DFT results

gas-phase HI oxidative addition at the iridium center of [Ir(acac)(CO)₂] affording [IrH(acac)I(CO)₂], acac: acetylacetonate by transition-state theory with Eckart tunneling on r²SCAN-D4//ωB97X-D3(BJ) (remark: the same calculation in ωB97M-V missed its lab check on rates; may be far slower at low pressure) -> common logarithm of the high-pressure limiting rate coefficient in cm³ molecule⁻¹ s⁻¹ at 100 °C -14.9, common logarithm of the high-pressure limiting rate coefficient in cm³ molecule⁻¹ s⁻¹ at 200 °C -14.6, common logarithm of the high-pressure limiting rate coefficient in cm³ molecule⁻¹ s⁻¹ at 300 °C -14.4, common logarithm of the high-pressure limiting rate coefficient in cm³ molecule⁻¹ s⁻¹ at 400 °C -14.3
gas-phase reaction Hf(CH3)2Cp2 + cyclo[CH2SiH2CH2SiH2] → Hf(CH2SiH2CH2SiH2CH3)(CH3)Cp2, second reactant: a molecular model of a carbosilane ring of two Si; surface modeled: a low-k organosilicate by transition-state theory with Eckart tunneling on ωB97M-V//ωB97X-D3(BJ) (remark: not checked against measurements; another of the model's groups binds in the highest saddle, which may lie too low) -> common logarithm of the high-pressure limiting rate coefficient in cm³ molecule⁻¹ s⁻¹ at 100 °C -39.3, common logarithm of the high-pressure limiting rate coefficient in cm³ molecule⁻¹ s⁻¹ at 200 °C -34.7, common logarithm of the high-pressure limiting rate coefficient in cm³ molecule⁻¹ s⁻¹ at 300 °C -31.7, common logarithm of the high-pressure limiting rate coefficient in cm³ molecule⁻¹ s⁻¹ at 400 °C -29.5
gas-phase reaction Si(CH3)3(N(CH3)2) + cyclo[NHSiH2NHSiH2] → Si(CH3)3(cyclo[NSiH2NHSiH2]) + HN(CH3)2, second reactant: a molecular model of a silazane ring of two Si; surface modeled: silicon nitride by transition-state theory with Eckart tunneling on PBE0-D3(BJ)//ωB97X-D3(BJ) (remark: not checked against measurements; a structure keeps a stray imaginary mode) -> common logarithm of the high-pressure limiting rate coefficient in cm³ molecule⁻¹ s⁻¹ at 100 °C -30.3, common logarithm of the high-pressure limiting rate coefficient in cm³ molecule⁻¹ s⁻¹ at 200 °C -27.3, common logarithm of the high-pressure limiting rate coefficient in cm³ molecule⁻¹ s⁻¹ at 300 °C -25.3, common logarithm of the high-pressure limiting rate coefficient in cm³ molecule⁻¹ s⁻¹ at 400 °C -23.9
bimolecular gas-phase exchange SiHCl₃ + AlCl₃ → SiCl₄ + AlHCl₂ by transition-state theory with Eckart tunneling on PW6B95-D3(BJ)//ωB97X-D3(BJ) (remark: not checked against measurements) -> common logarithm of the high-pressure limiting rate coefficient in cm³ molecule⁻¹ s⁻¹ at 100 °C -25.7, common logarithm of the high-pressure limiting rate coefficient in cm³ molecule⁻¹ s⁻¹ at 200 °C -23.4, common logarithm of the high-pressure limiting rate coefficient in cm³ molecule⁻¹ s⁻¹ at 300 °C -21.9, common logarithm of the high-pressure limiting rate coefficient in cm³ molecule⁻¹ s⁻¹ at 400 °C -20.8
gas-phase insertion WH2Cp2 + SiH2 → WH(SiH3)Cp2 by transition-state theory with Eckart tunneling on PW6B95-D3(BJ)//ωB97X-D3(BJ) (remark: the same calculation in ωB97M-V missed its lab check on rates; in ωB97M-V at 300 °C it's limited by collisions, so only an upper bound; overstated, as the saddle lies below the reactants; may be far slower at low pressure) -> common logarithm of the high-pressure limiting rate coefficient in cm³ molecule⁻¹ s⁻¹ at 100 °C -9.4, common logarithm of the high-pressure limiting rate coefficient in cm³ molecule⁻¹ s⁻¹ at 200 °C -9.3, common logarithm of the high-pressure limiting rate coefficient in cm³ molecule⁻¹ s⁻¹ at 300 °C -9.3, common logarithm of the high-pressure limiting rate coefficient in cm³ molecule⁻¹ s⁻¹ at 400 °C -9.3
gas-phase silylation Sc(MeCp)3 + SiH4 → Sc(MeCp)2(SiH3) + MeCpH, MeCpH: 1-methylcyclopentadiene by transition-state theory with Eckart tunneling on PW6B95-D3(BJ)//ωB97X-D3(BJ) (remark: not checked against measurements) -> common logarithm of the high-pressure limiting rate coefficient in cm³ molecule⁻¹ s⁻¹ at 100 °C -27.2, common logarithm of the high-pressure limiting rate coefficient in cm³ molecule⁻¹ s⁻¹ at 200 °C -24.3, common logarithm of the high-pressure limiting rate coefficient in cm³ molecule⁻¹ s⁻¹ at 300 °C -22.4, common logarithm of the high-pressure limiting rate coefficient in cm³ molecule⁻¹ s⁻¹ at 400 °C -21.0
gas-phase reaction between WO₂Cl₂ and Si₂H₆ yielding the addition product WO(SiH₃O)(SiH₃)Cl₂ by transition-state theory with Eckart tunneling on ωB97M-V//ωB97X-D3(BJ) (remark: not checked against measurements; may be far slower at low pressure) -> common logarithm of the high-pressure limiting rate coefficient in cm³ molecule⁻¹ s⁻¹ at 100 °C -31.2, common logarithm of the high-pressure limiting rate coefficient in cm³ molecule⁻¹ s⁻¹ at 200 °C -27.8, common logarithm of the high-pressure limiting rate coefficient in cm³ molecule⁻¹ s⁻¹ at 300 °C -25.5, common logarithm of the high-pressure limiting rate coefficient in cm³ molecule⁻¹ s⁻¹ at 400 °C -23.9
protonolysis reaction IrF₆(g) + HCl(g) → IrClF₅(g) + HF(g) by transition-state theory with Eckart tunneling on r²SCAN-D4//ωB97X-D3(BJ) (remark: the same calculation in ωB97M-V missed its lab check on rates; one step's saddle wasn't found in DFT; strong spin-orbit coupling is left out) -> common logarithm of the high-pressure limiting rate coefficient in cm³ molecule⁻¹ s⁻¹ at 100 °C -34.5, common logarithm of the high-pressure limiting rate coefficient in cm³ molecule⁻¹ s⁻¹ at 200 °C -29.6, common logarithm of the high-pressure limiting rate coefficient in cm³ molecule⁻¹ s⁻¹ at 300 °C -26.3, common logarithm of the high-pressure limiting rate coefficient in cm³ molecule⁻¹ s⁻¹ at 400 °C -24.0
bimolecular gas-phase exchange TiBr₄ + SiH₂Cl₂ → TiBr₃Cl + SiH₂BrCl by transition-state theory with Eckart tunneling on PBE0-D3(BJ)//ωB97X-D3(BJ) (remark: not checked against measurements) -> common logarithm of the high-pressure limiting rate coefficient in cm³ molecule⁻¹ s⁻¹ at 100 °C -28.0, common logarithm of the high-pressure limiting rate coefficient in cm³ molecule⁻¹ s⁻¹ at 200 °C -25.1, common logarithm of the high-pressure limiting rate coefficient in cm³ molecule⁻¹ s⁻¹ at 300 °C -23.2, common logarithm of the high-pressure limiting rate coefficient in cm³ molecule⁻¹ s⁻¹ at 400 °C -21.8
gas-phase reaction Si(CH3)3(OCH3) + Si(OH)(OSiH3)3 → Si(CH3)3(OSi(OSiH3)3) + CH3OH, second reactant: a molecular model of a lone silanol; surface modeled: silica by transition-state theory with Eckart tunneling on ωB97M-V//ωB97X-D3(BJ) (remark: not checked against measurements) -> common logarithm of the high-pressure limiting rate coefficient in cm³ molecule⁻¹ s⁻¹ at 100 °C -30.3, common logarithm of the high-pressure limiting rate coefficient in cm³ molecule⁻¹ s⁻¹ at 200 °C -27.7, common logarithm of the high-pressure limiting rate coefficient in cm³ molecule⁻¹ s⁻¹ at 300 °C -25.9, common logarithm of the high-pressure limiting rate coefficient in cm³ molecule⁻¹ s⁻¹ at 400 °C -24.6
gas-phase reaction Ru(tmm)(CO)2 + Si(OH)(CH3)(OSiH3)2 → RuH(OSi(CH3)(OSiH3)2)(tmm)(CO)2, second reactant: a molecular model of a silanol beside a methyl; surface modeled: a low-k organosilicate; tmm: trimethylenemethane by transition-state theory with Eckart tunneling on PBE0-D3(BJ)//ωB97X-D3(BJ) (remark: not checked against measurements; in ωB97M-V at 300 °C it's limited by the product's own Gibbs energy, so only an upper bound; the pair has a much lower bound form, so the molecule may stay on the site instead; a species has a lower, rearranged form; needs a change of spin, so may be far slower; a species is a high-lying triplet, not what would really form) -> log10 of the HPL rate coefficient (cm³ molecule⁻¹ s⁻¹) on the singlet PES at 100 °C -35.5, log10 of the HPL rate coefficient (cm³ molecule⁻¹ s⁻¹) on the singlet PES at 200 °C -31.2, log10 of the HPL rate coefficient (cm³ molecule⁻¹ s⁻¹) on the singlet PES at 300 °C -28.4, log10 of the HPL rate coefficient (cm³ molecule⁻¹ s⁻¹) on the singlet PES at 400 °C -26.3
TiBr₄ + (CH₃)₃CNH₂ → Ti((CH₃)₃CNH)Br₃ + HBr (protonolysis, gas phase) by transition-state theory with Eckart tunneling on r²SCAN-D4//ωB97X-D3(BJ) (remark: the same calculation in ωB97M-V missed its lab check on rates) -> common logarithm of the high-pressure limiting rate coefficient in cm³ molecule⁻¹ s⁻¹ at 100 °C -20.6, common logarithm of the high-pressure limiting rate coefficient in cm³ molecule⁻¹ s⁻¹ at 200 °C -19.4, common logarithm of the high-pressure limiting rate coefficient in cm³ molecule⁻¹ s⁻¹ at 300 °C -18.6, common logarithm of the high-pressure limiting rate coefficient in cm³ molecule⁻¹ s⁻¹ at 400 °C -18.0
the gas-phase ligand exchange MoF6 + BCl3 → MoClF5 + BCl2F by transition-state theory with Eckart tunneling on ωB97M-V//ωB97X-D3(BJ) (remark: not checked against measurements) -> common logarithm of the high-pressure limiting rate coefficient in cm³ molecule⁻¹ s⁻¹ at 100 °C -23.4, common logarithm of the high-pressure limiting rate coefficient in cm³ molecule⁻¹ s⁻¹ at 200 °C -21.5, common logarithm of the high-pressure limiting rate coefficient in cm³ molecule⁻¹ s⁻¹ at 300 °C -20.2, common logarithm of the high-pressure limiting rate coefficient in cm³ molecule⁻¹ s⁻¹ at 400 °C -19.2
gas-phase reaction HfCp2Cl2 + SiF(OH)(OSiH3)2 → Hf(OSiF(OSiH3)2)Cp2Cl + HCl, second reactant: a molecular model of a silanol beside a fluoride; surface modeled: silica by transition-state theory with Eckart tunneling on PW6B95-D3(BJ)//ωB97X-D3(BJ) (remark: not checked against measurements; overstated, as the saddle lies below the reactants) -> common logarithm of the high-pressure limiting rate coefficient in cm³ molecule⁻¹ s⁻¹ at 100 °C -17.7, common logarithm of the high-pressure limiting rate coefficient in cm³ molecule⁻¹ s⁻¹ at 200 °C -17.8, common logarithm of the high-pressure limiting rate coefficient in cm³ molecule⁻¹ s⁻¹ at 300 °C -17.8, common logarithm of the high-pressure limiting rate coefficient in cm³ molecule⁻¹ s⁻¹ at 400 °C -17.8
bimolecular gas-phase exchange RhF₆ + Al(CH₃)₃ → Rh(CH₃)F₅ + Al(CH₃)₂F by transition-state theory with Eckart tunneling on PBE0-D3(BJ)//ωB97X-D3(BJ) (remark: not checked against measurements; in ωB97M-V at 300 °C it's limited by collisions, so only an upper bound; one step's saddle wasn't found in DFT; overstated, as the saddle lies below the reactants; the pair may be trapped as a complex) -> common logarithm of the high-pressure limiting rate coefficient in cm³ molecule⁻¹ s⁻¹ at 100 °C -9.5, common logarithm of the high-pressure limiting rate coefficient in cm³ molecule⁻¹ s⁻¹ at 200 °C -9.5, common logarithm of the high-pressure limiting rate coefficient in cm³ molecule⁻¹ s⁻¹ at 300 °C -9.4, common logarithm of the high-pressure limiting rate coefficient in cm³ molecule⁻¹ s⁻¹ at 400 °C -9.4
the gas-phase reaction Mo(cyclo[CH2CHCHCHCHCHCH])(CO)2 + cyclo[NHSiH2NHSiH2] → MoH(cyclo[CH2CHCHCHCHCHCH])(cyclo[NSiH2NHSiH2])(CO)2, second reactant: a molecular model of a silazane ring of two Si; surface modeled: silicon nitride by transition-state theory with Eckart tunneling on r²SCAN-D4//ωB97X-D3(BJ) (remark: not checked against measurements; a structure keeps a stray imaginary mode) -> common logarithm of the high-pressure limiting rate coefficient in cm³ molecule⁻¹ s⁻¹ at 100 °C -13.9, common logarithm of the high-pressure limiting rate coefficient in cm³ molecule⁻¹ s⁻¹ at 200 °C -14.2, common logarithm of the high-pressure limiting rate coefficient in cm³ molecule⁻¹ s⁻¹ at 300 °C -14.3, common logarithm of the high-pressure limiting rate coefficient in cm³ molecule⁻¹ s⁻¹ at 400 °C -14.4
bimolecular gas-phase exchange TiBr₄ + Al(C₂H₅)₃ → Ti(C₂H₅)Br₃ + Al(C₂H₅)₂Br by transition-state theory with Eckart tunneling on ωB97M-V//ωB97X-D3(BJ) (remark: not checked against measurements; overstated, as the saddle lies below the reactants) -> common logarithm of the high-pressure limiting rate coefficient in cm³ molecule⁻¹ s⁻¹ at 100 °C -14.0, common logarithm of the high-pressure limiting rate coefficient in cm³ molecule⁻¹ s⁻¹ at 200 °C -14.4, common logarithm of the high-pressure limiting rate coefficient in cm³ molecule⁻¹ s⁻¹ at 300 °C -14.6, common logarithm of the high-pressure limiting rate coefficient in cm³ molecule⁻¹ s⁻¹ at 400 °C -14.7
vapor-phase oxidative addition (OA) step PtCl₂(CO) + CH₃OH → PtH(CH₃O)Cl₂(CO) by transition-state theory with Eckart tunneling on CCSD(T)//ωB97X-D3(BJ) (remark: the same calculation in ωB97M-V missed its lab check on rates; may be far slower at low pressure; the pair may be trapped as a complex; its basis overbinds saddles with such heavy atoms, so the barrier is probably too low) -> common logarithm of the high-pressure limiting rate coefficient in cm³ molecule⁻¹ s⁻¹ at 100 °C -23.6, common logarithm of the high-pressure limiting rate coefficient in cm³ molecule⁻¹ s⁻¹ at 200 °C -21.6, common logarithm of the high-pressure limiting rate coefficient in cm³ molecule⁻¹ s⁻¹ at 300 °C -20.3, common logarithm of the high-pressure limiting rate coefficient in cm³ molecule⁻¹ s⁻¹ at 400 °C -19.4
bimolecular gas-phase exchange SiCl(CH₃)₃ + AlH₃ → SiHCl(CH₃)₂ + AlH₂(CH₃) by transition-state theory with Eckart tunneling on PBE0-D3(BJ)//ωB97X-D3(BJ) (remark: not checked against measurements) -> common logarithm of the high-pressure limiting rate coefficient in cm³ molecule⁻¹ s⁻¹ at 100 °C -25.5, common logarithm of the high-pressure limiting rate coefficient in cm³ molecule⁻¹ s⁻¹ at 200 °C -23.0, common logarithm of the high-pressure limiting rate coefficient in cm³ molecule⁻¹ s⁻¹ at 300 °C -21.4, common logarithm of the high-pressure limiting rate coefficient in cm³ molecule⁻¹ s⁻¹ at 400 °C -20.3
gas-phase reaction WF6 + Si(NH2)4 → W(NH2)F5 + SiF(NH2)3, second reactant: a molecular model of an amino group; surface modeled: silicon nitride by transition-state theory with Eckart tunneling on r²SCAN-D4//ωB97X-D3(BJ) (remark: not checked against measurements; part of the path wasn't followed, so the barrier may be higher) -> common logarithm of the high-pressure limiting rate coefficient in cm³ molecule⁻¹ s⁻¹ at 100 °C -20.0, common logarithm of the high-pressure limiting rate coefficient in cm³ molecule⁻¹ s⁻¹ at 200 °C -19.0, common logarithm of the high-pressure limiting rate coefficient in cm³ molecule⁻¹ s⁻¹ at 300 °C -18.4, common logarithm of the high-pressure limiting rate coefficient in cm³ molecule⁻¹ s⁻¹ at 400 °C -17.9
the gas-phase ligand exchange Ir(acac)(CO)2 + AlCl3 → IrCl(CO)2 + Al(acac)Cl2, acac: acetylacetonate by transition-state theory with Eckart tunneling on PBE0-D3(BJ)//ωB97X-D3(BJ) (remark: not checked against measurements; in ωB97M-V at 300 °C it's limited by collisions, so only an upper bound; overstated, as the saddle lies below the reactants) -> common logarithm of the high-pressure limiting rate coefficient in cm³ molecule⁻¹ s⁻¹ at 100 °C -9.6, common logarithm of the high-pressure limiting rate coefficient in cm³ molecule⁻¹ s⁻¹ at 200 °C -9.6, common logarithm of the high-pressure limiting rate coefficient in cm³ molecule⁻¹ s⁻¹ at 300 °C -9.6, common logarithm of the high-pressure limiting rate coefficient in cm³ molecule⁻¹ s⁻¹ at 400 °C -9.7
homogeneous gas-phase silylation step WO₂Cl₂ + SiH₄ → WO₂(SiH₃)Cl + HCl by transition-state theory with Eckart tunneling on PBE0-D3(BJ)//ωB97X-D3(BJ) (remark: not checked against measurements) -> common logarithm of the high-pressure limiting rate coefficient in cm³ molecule⁻¹ s⁻¹ at 100 °C -34.2, common logarithm of the high-pressure limiting rate coefficient in cm³ molecule⁻¹ s⁻¹ at 200 °C -29.6, common logarithm of the high-pressure limiting rate coefficient in cm³ molecule⁻¹ s⁻¹ at 300 °C -26.6, common logarithm of the high-pressure limiting rate coefficient in cm³ molecule⁻¹ s⁻¹ at 400 °C -24.4
gas-phase reaction Si(CH3)3(NHSi(CH3)3) + Si(NH2)4 → Si(CH3)3(NH2) + Si(CH3)3(NHSi(NH2)3), second reactant: a molecular model of an amino group; surface modeled: silicon nitride by transition-state theory with Eckart tunneling on PW6B95-D3(BJ)//ωB97X-D3(BJ) (remark: not checked against measurements; part of the path wasn't followed, so the barrier may be higher) -> common logarithm of the high-pressure limiting rate coefficient in cm³ molecule⁻¹ s⁻¹ at 100 °C -33.8, common logarithm of the high-pressure limiting rate coefficient in cm³ molecule⁻¹ s⁻¹ at 200 °C -30.3, common logarithm of the high-pressure limiting rate coefficient in cm³ molecule⁻¹ s⁻¹ at 300 °C -28.0, common logarithm of the high-pressure limiting rate coefficient in cm³ molecule⁻¹ s⁻¹ at 400 °C -26.4
the gas-phase reaction Hf(N(CH3)2)3Cp + SiH3OH → Hf(N(CH3)2)3(OSiH3) + CpH, second reactant: a molecular model of a lone silanol, in its smallest model; surface modeled: silica by transition-state theory with Eckart tunneling on ωB97M-V//ωB97X-D3(BJ) (remark: not checked against measurements) -> common logarithm of the high-pressure limiting rate coefficient in cm³ molecule⁻¹ s⁻¹ at 100 °C -22.0, common logarithm of the high-pressure limiting rate coefficient in cm³ molecule⁻¹ s⁻¹ at 200 °C -20.6, common logarithm of the high-pressure limiting rate coefficient in cm³ molecule⁻¹ s⁻¹ at 300 °C -19.7, common logarithm of the high-pressure limiting rate coefficient in cm³ molecule⁻¹ s⁻¹ at 400 °C -19.0